PBEsol ΔSCF on r2SCAN+rVV10 geometries predicts that a Mo atom (in ClMoO2; bonded to 2 O and Cl, and to O of the surface) of the adsorbed product of the step MoO2Cl2 → MoO2Cl* + Cl* on bare bixbyite In2O3(111) (coverage 0.56 per nm²) (remark: its lab check passed, but had no case like this; its calibration, in a metal, may not carry over; the product may have lower forms; less sure, as electrons probably drifted into a level that the hole pulls down; functionals disagree widely; less sure for a transition metal in a compound) has a binding energy Eb of the molybdenum 3d5/2 level with respect to the vacuum level of the surface without adsorbates (calibrated to one measured line) of 237.26 eV.
PBEsol predicts that N on Se's site next to interstitial H in 2H-WSe2 (P63/mmc) (2H polytype, at the measured lattice, charge 0, C3v symmetry, local vibrational mode: the 3rd highest of 5) has a harmonic frequency ω of 579 1/cm.
DD-r2SCAN gives Ni substituting for Si in zinc-blende Si₀.₅Ge₀.₅ (alloy with ordered site occupancy, spin-only moment 1 μ_B at charge state +1, 2 μ_B at charge state 0) (remark: the same atoms are lower as another defect; the spin is unsure) a (+/0) charge transition level above the VBM of 0.07 eV and a (+/0) charge transition level below the CBM of 1.03 eV.
HSE06 on r2SCAN geometries gives a Ga atom (bonded to 4 O; 3.02 Å from the defect) at interstitial H (charge -1; as H on metal; nearest metals Ga at 1.5 Å, Ga at 2.9 Å, Ga at 2.9 Å, Ga at 3.0 Å and Ga at 3.0 Å) in amorphous Ga₂O₃ (remark: such values missed their lab check; a learned potential made the glass; usually not the lowest form at this charge; includes a lasting rearrangement of the glass; the sign means little, as η is near 1) a nuclear quadrupole coupling constant C_Q of ⁷¹Ga of 8.9 MHz.
PBEsol on rescaled r2SCAN geometries (VASP) gives Ti_Al at the (111) intrinsic stacking fault in cubic Al (Fm3̄m) (with respect to the same site in the bulk) (remark: not checked against measurements; the reference site may not be converged) an E_seg (hexagonal stacking, 1.2 Å from the fault midplane) of -0.052 eV and an E_seg (cubic stacking, 3.5 Å from the fault midplane) of -0.011 eV.
transition-state theory with Eckart tunneling on ωB97M-V//ωB97X-D3(BJ) predicts that the gas-phase abstraction Ru(dmbd)(CO)3 + OH → Ru(CH3C(CH2)C(CH2)CH2)(CO)3 + H2O (dmbd: 2,3-dimethylbutadiene) (remark: not checked against measurements) has a log10(k∞/k_coll) at 100 °C of -3.8, a log10(k∞/k_coll) at 200 °C of -3.8, a log10(k∞/k_coll) at 300 °C of -3.8 and a log10(k∞/k_coll) at 400 °C of -3.8.
DD-RSH-CAM predicts that Si on S's site in zinc-blende CdS (F-43m) has a shortest Si–S bond length, q = +4 of 2.18 Å, an off-center displacement of Si (charge state +4) of 2.49 Å, a shortest Si–S bond length, q = +2 of 2.18 Å, an off-center displacement of Si (charge state +2) of 2.64 Å, a shortest Si–Cd bond length, q = 0 of 2.56 Å and an off-center displacement of Si (charge state 0) of 0.07 Å.
r2SCAN gives CsCl-type RhAl(110) surface with an annealed, randomly deposited Cl coverage of 4.0 nm⁻² (sample-averaged (N = 2), 100 Å² surface area per cell) an avg. Al-Cl bond length, deposit–substrate of 2.30 Å and an avg. Rh-Cl bond length, deposit–substrate of 2.63 Å.
CCSD(T)//ωB97X-D3(BJ) gives electron-impact ion-pair formation from gas-phase RuOI₂ giving RuOI⁺ and I⁻ (remark: not checked against measurements; some of this molecule's thresholds have a large triples correction; a ground state's spin is unsure) a 0 K thermochemical limit for the reaction of 8.42 eV.
scalar-relativistic Hartree-Fock gives the O + Nb system (two neutral atoms in free space) (lowest state found, E(AB) − E(A) − E(B)) (remark: not checked against measurements) an interatomic potential energy U(r) at r = 0.45 Å of 915.4 eV, an interatomic potential energy U(r) at r = 0.5 Å of 682.3 eV, an interatomic potential energy U(r) at r = 0.6 Å of 390.0 eV, an interatomic potential energy U(r) at r = 0.7 Å of 220.0 eV, an interatomic potential energy U(r) at r = 0.8 Å of 122.0 eV and an interatomic potential energy U(r) at r = 0.9 Å of 67.62 eV.
rev-vdW-DF2//r2SCAN+rVV10 predicts that NH₃ adsorbed on silicon (100)-(2×1) terminated with one F per dimer atom (adsorbed as the whole molecule, 0.85 per square nanometre) (remark: not checked against measurements) has an electronic adsorption energy ΔE_ads, exothermic negative of -0.52 eV.
HSE06 predicts that Hf₀.₅Zr₀.₅O₂ in the tetragonal P42/nmc phase with 6.25% cerium substitution on the cation sublattice (fully relaxed, single Hf₁₅Zr₁₅Ce₂O₆₄ SQS) (remark: not checked against measurements) has an ε∞ (mean) of 4.67.
HSE06 ΔSCF on r2SCAN+rVV10 geometries predicts that an Al atom (in CH3Al; bonded to C, and to 3 O of the surface) of reacted AlHMe2 (split into CH3Al (on O), H (on Al) and CH3 (on Al)) on clean α-Al₂O₃(0001) slab (adsorption density 0.73 nm⁻²) (remark: its lab check passed, but had no case like this; its calibration, in a metal, may not carry over; other products may be lower) has a binding energy Eb of the aluminum 2p3/2 level with respect to the vacuum level of the surface without adsorbates (calibrated to one measured line) of 78.81 eV.
DD-r2SCAN predicts that Fe substituting for B in cubic BN (F4̄3m) (most stable configuration of each charge state) (remark: not checked against measurements) has a (0/−) charge transition level above the VBM of 3.74 eV, a pressure coefficient of the energy separation from the VBM up to the (0/-1) level of 4 meV/GPa and a linear pressure coefficient of E_CBM − ε(0/-1) of 0 meV/GPa.
r2SCAN on r2SCAN+rVV10 geometries gives one Ar atom in a-Si₂N₂O (site: one cell's bottleneck, ring: 6 Si, 5 N, 1 O, center to nearest atom of undisturbed glass: 1.82 Å, shortest contact: Ar–N 2.39 Å) (remark: not checked against measurements; a learned potential made the glass) a permeation energy barrier ΔE_perm (top of the easiest pathway through the glass, with the free gas as zero) of 4.87 eV and a diffusion energy barrier ΔE_diff (top of the easiest pathway through the glass, with the lowest-energy site as zero) of 3.74 eV.
ωB97M-V//ωB97X-D3(BJ) predicts that gaseous GaBr2 (name: gallium dibromide) has a Br 4p contribution to the orbital occupied by the extra electron at the optimized anion geometry of 47 %, a Ga 4s contribution to the orbital occupied by the extra electron at the optimized anion geometry of 36 %, a Ga 4p contribution to the orbital occupied by the extra electron at the optimized anion geometry of 13 % and a root-mean-square radius of the excess electron's orbital at the optimized anion geometry of 2.3 Å.
rev-vdW-DF2 predicts that aluminum–ligand bond scission Al(CH₃CH(CH₂)CH₃)Cl₂* → AlCl₂* + CH₃CH(CH₂)CH₃* on Al/Ir-terminated IrAl(110) (remark: an earlier saddle may be higher) has an Al-C bond length in the transition state (breaking bond) of 2.95 Å, a modulus of the imaginary harmonic frequency of the transition structure on a rigid slab of 22 1/cm, a q_ads(TS), net Bader charge of 0.36 e and an E_ZPE(TS) − E_ZPE(IS) of -0.04 eV.
r2SCAN+rVV10 gives monoclinic (P21/c) Hf0.5Zr0.5O2 with uncompensated vacancies on 1.56% of the O sites (stress-free, one quasi-random Hf16Zr16O63 cell) an effective coordination number around Hf of 6.7, an average bond length of Hf of 2.129 Å, an effective coordination number around Zr of 6.5, an average bond length of Zr of 2.137 Å, an effective coordination number around O of 3.4 and an average bond length of O of 2.133 Å.
PBE0-D3(BJ)//ωB97X-D3(BJ) predicts that the gas-phase dissociative ionization e⁻ + Ru(dmae)2 → Ru(dmae) + dmae⁺ (rearranged) + 2 e⁻ (dmae: 2-dimethylaminoethoxo) (remark: not checked against measurements; a ground state's spin is unsure) has a 0 K thermochemical limit for the reaction of 10.04 eV.
PBEsol on HSE06 geometries gives F at an interstitial site neighboring F at an interstitial site in GaN (charge -1, spin 1/2, about Cs symmetry, nucleus: Ga with 4 N at 1.96 to 1.97 Å, 1.96 Å from the atom with the most spin) a ⁶⁹Ga nuclear quadrupole coupling eQV_zz/h of 18.5 MHz and a site spin magnetisation (Voronoi-cell integration) of -0.004 electrons.
r2SCAN gives tin at the coincidence-lattice interface between the (001) faces of Mo and TiN (solute replacing Mo, d = 1.8 Å from the interface plane, solute density 1/0.79 nm⁻², coincidence cell 8:9, twist 45°, ε(TiN) = -0.7%, -0.7%) (remark: not checked against measurements; an idealized interface, with no sites tried inside the TiN) an E_seg relative to a substitutional site in bulk Mo (negative if bound) of -1.32 eV.
PBEsol ΔSCF on r2SCAN+rVV10 geometries gives a Ru atom (in C8H8O2Ru; bonded to 6 C, and to 3 Cu of the surface) of reacted tricarbonyl(1,3-cyclohexadiene)ruthenium (split into C8H8O2Ru (on Cu) and CO (on Cu)) on clean Cu(111) (adsorption density 1.14 nm⁻²) (remark: its lab check passed, but had no case like this; its calibration, in a metal, may not carry over; other products may be lower; less sure for a transition metal in a compound) a Ru 3d5/2 binding energy (referenced to the Fermi level, calibrated to one measured line) of 280.39 eV.
a mean-field microkinetic model on optB88-vdW//rev-vdW-DF2 (worse than guessing on published processes) gives thermal ALD of rhodium on (111)-oriented rhodium by sequential exposure to Rh(C₂H₄)₂(acetylacetonate) and Zn(C₂H₅)₂ (doses: 10 Pa for 2 s then 100 Pa for 10 s, with 5 s purges, acac: acetylacetonate) (remark: this model missed its lab check; the model has no sink for the precursor's carbon, so any that stays limits growth; saturation is unsure, as dense layers rebuild the surface; no growth of Rh, with solid C favoured; that may be false, as this functional puts deposition too far uphill; not yet steady) a net Rh GPC at 100 °C of 0.00 atoms/nm².
PBEsol + Landauer transport predicts that P at the Σ9 symmetric tilt GB in bcc Mo with boundary plane (114) and tilt axis [11̄0] (substituted for Mo, areal solute concentration 4.75 atoms/nm²) (remark: the same calculation in r2SCAN missed its lab check on pure metals' clean boundaries; may not be converged) has an added area-specific resistance vs. the undoped boundary of 0.34 fΩ m², a RA of 1.18 fΩ m², an average electron reflection coefficient of 59.9 % and a Landauer conductance per unit cross-sectional area of 0.5081 ×10¹⁵ S/m².
LAK on r2SCAN geometries gives a Ga atom (neighbours O at 1.81, 1.83 and 1.89 Å; nearest metal Zn at 2.72 Å; 2.3 Å from the defect) with the most spin in its sphere at an O vacancy (charge +1; the missing O was bonded to 1 In, 1 Ga and 2 Zn; nearest metals Zn at 2.2 Å, Ga at 2.3 Å, In at 2.5 Å, Zn at 2.7 Å and Zn at 2.9 Å) in amorphous In-Ga-Zn oxide (In:Ga:Zn = 1:1:2) (remark: a learned potential made the glass; this form is never the stable one in HSE06) a s-projected atomic spin population (PAW sphere) of 0.086 electrons, a p-electron spin moment of the atom within its PAW sphere of 0.096 electrons and a d-orbital spin population in the atom's PAW sphere of 0.009 electrons.
ωB97M-V without VV10//ωB97X-D3(BJ) predicts that gaseous Ru(CO)5 (name: pentacarbonylruthenium) (remark: not checked against measurements) has an isotropic static electronic polarizability of 16.6 Å^3.
ωB97M-V//ωB97X-D3(BJ) gives H⁻ formation from gas-phase TeH by electron attachment with loss of atomic Te (remark: not checked against measurements) a 0 K thermochemical limit for the reaction of 1.97 eV.
r2SCAN predicts that cubic PdBe₅ (F4̄3m) (structure optimized with r2SCAN) has a ρ₀λ product (constant mean free path approximation) of 24.4 ×10⁻¹⁶ Ω m².
PBE0-D3(BJ)//ωB97X-D3(BJ) predicts that dissociative electron capture by gaseous InHFCl to give InHCl + F⁻ (remark: not checked against measurements) has a 0 K thermochemical limit for the reaction of 1.40 eV.
HSE06 (relaxed in HSE06) predicts that Cl_O in amorphous In-Zn oxide (In:Zn = 5:1) (O site originally coordinated by three In at 2.04, 2.11 and 2.15 Å, Fermi level at the CBM, relative to ½Cl₂ and ½O₂) (remark: a learned potential made the glass; not checked against measurements; one site in one model) has a defect formation energy E^f[X^q] for q = +1 of 0.81 eV.
transition-state theory on rev-vdW-DF2//r2SCAN+rVV10 gives the ligand transfer F* + SiCl2(CH3)2 → Cl* + SiFCl(CH3)2, which hands Cl to a top Sc atom (originally bonded to 5 F) on fivefold-coordinated site on ScF₃(100) (simulation cell with a 1.62 nm² cross-section parallel to the surface) (remark: r2SCAN+rVV10 missed its lab check on barriers) a common logarithm of the reaction frequency per free site in s⁻¹ at 150 °C, gas supplied at 1 Torr of -1.2, a common logarithm of the reaction frequency per free site in s⁻¹ at 250 °C, gas supplied at 1 Torr of -1.2, a common logarithm of the reaction frequency per free site in s⁻¹ at 350 °C, gas supplied at 1 Torr of -1.2, a log10 of the unimolecular rate constant in s⁻¹ at 150 °C, adsorbed state to transition state of 2.5, a log10 of the unimolecular rate constant in s⁻¹ at 250 °C, adsorbed state to transition state of 4.2 and a log10 of the unimolecular rate constant in s⁻¹ at 350 °C, adsorbed state to transition state of 5.2.
r2SCAN predicts that the jump of one matrix ruthenium atom into an adjacent vacant ruthenium site in orthorhombic Ru₂Si (Pnma) (2.76 Å hop, Δr = (-0.18, -0.5, -0.22) in fractional coordinates, Ru 4c site (NN Si, 2.45 Å) → Ru 4c site (NN Si, 2.44 Å)) (remark: not checked against measurements) has a forward hop barrier of 1.74 eV and a migration energy of the reverse jump, Em,rev of 1.55 eV.